Calculated properties

## orthorhombic Mg₃SnSe₂Te₂ [Pmmm]
r2SCAN results
distance from Mg to its farthest first-shell neighbor: 2.996 Å

## cubic BaCr₇O₁₂ (barium chromium oxide) [Im3̄]
PBE+U results
cell parameter a: 7.548 Å